Computed values

## aqueous reaction HF + H8O6Si4 (SMILES O[Si]1(O)O[SiH2]O[SiH2]O[SiH2]O1) → SiF(OH)2(OSiH2OSiH2OSiH2OH), 1 mol dm⁻³ in pure water, undissociated forms, no explicit solvent
ωB97M-V/C-PCM//B3LYP-D4 results
remark: checked against only a few measurements
ΔG at 25 °C: -3.5 kJ/mol

## process NH3 + Si(OH)4 → Si(OH)3(NH2) + H2O in the aqueous phase, 1 mol dm⁻³ in pure water, undissociated forms, no explicit solvent
LC-ωPBE-D3(BJ)/SMD//B3LYP-D4 results
remark: checked against only a few measurements
ΔG at 25 °C: 41.1 kJ/mol

## process CH3C(O)OOH + Si(OH)(NH2)(SiH3)2 → CH3COOH + Si(OH)(NH2)(SiH3)(OSiH3) in the aqueous phase, 1 mol dm⁻³ in pure water, undissociated forms, no explicit solvent
PBE0-D3(BJ)/SMD//B3LYP-D4 results
remark: checked against only a few measurements
ΔG at 25 °C: -514.1 kJ/mol

## process HCl + SiF(OH)2(OSiH3) → SiH3(OH) + SiFCl(OH)2 in the aqueous phase, 1 mol dm⁻³ in pure water, undissociated forms, no explicit solvent
ωB97M-V/SMD//B3LYP-D4 results
remark: checked against only a few measurements
ΔG at 25 °C: 20.2 kJ/mol
change in electronic energy on reaction: 20.5 kJ/mol

## process H2O + SiF(OH)2(OSiH3) → HF + Si(OH)3(OSiH3) in the aqueous phase, 1 mol dm⁻³ in pure water, undissociated forms, no explicit solvent
ωB97M-V/C-PCM//B3LYP-D4 results
remark: checked against only a few measurements
ΔG at 25 °C: 30.7 kJ/mol

## the aqueous reaction H2O + SiH(OH)2(GeH3) → Si(OH)3(GeH3) + H2, undissociated molecules at 1 mol/L in pure water, no explicit solvent
r²SCAN-D4/SMD//B3LYP-D4 results
remark: checked against only a few measurements
ΔG at 25 °C: -96.7 kJ/mol

## the aqueous reaction Si(CH3)3(OSiH3) + H2SO4 → Si(CH3)3(OS(O)2(OH)) + SiH3(OH), undissociated molecules at 1 mol/L in pure water, no explicit solvent
LC-ωPBE-D3(BJ)/SMD//B3LYP-D4 results
remark: checked against only a few measurements
ΔG at 25 °C: -4.8 kJ/mol

## the aqueous reaction Si(CH3)(OSiH3)3 + H2O2 → Si(CH3)(OOH)(OSiH3)2 + SiH3(OH), undissociated molecules at 1 mol/L in pure water, no explicit solvent
DLPNO-CCSD(T)/CBS//B3LYP-D4 plus ωB97M-V/SMD solvation results
remark: checked against only a few measurements
ΔG at 25 °C: 28.0 kJ/mol

## the aqueous reaction CH3C(O)OOH + H10OSi5 (SMILES O[SiH]1[SiH2][SiH2][SiH2][SiH2]1) → CH3COOH + H10O2Si5 (SMILES O[SiH]1O[SiH2][SiH2][SiH2][SiH2]1), undissociated molecules at 1 mol/L in pure water, no explicit solvent
ωB97M-V/SMD//B3LYP-D4 results
remark: checked against only a few measurements
ΔG at 25 °C: -528.2 kJ/mol
change in electronic energy on reaction: -538.9 kJ/mol

## the aqueous reaction Si(CH3)(NH2)2(NHSiH3) + H2O → Si(OH)(CH3)(NH2)2 + SiH3(NH2), undissociated molecules at 1 mol/L in pure water, no explicit solvent
ωB97M-V/SMD//B3LYP-D4 results
remark: checked against only a few measurements
ΔG at 25 °C: -41.6 kJ/mol
change in electronic energy on reaction: -27.0 kJ/mol

## the aqueous reaction Si(NH2)3(OSiF3) + H2O → Si(OH)(NH2)3 + SiF3(OH), undissociated molecules at 1 mol/L in pure water, no explicit solvent
DLPNO-CCSD(T)/CBS//B3LYP-D4 plus ωB97M-V/SMD solvation results
remark: checked against only a few measurements
ΔG at 25 °C: 10.5 kJ/mol

## process H2O + SnH3(GeH3) → GeH3(OH) + SnH4 in the aqueous phase, 1 mol dm⁻³ in pure water, undissociated forms, no explicit solvent
ωB97M-V/SMD//B3LYP-D4 results
remark: checked against only a few measurements
ΔG at 25 °C: 16.8 kJ/mol
change in electronic energy on reaction: 35.1 kJ/mol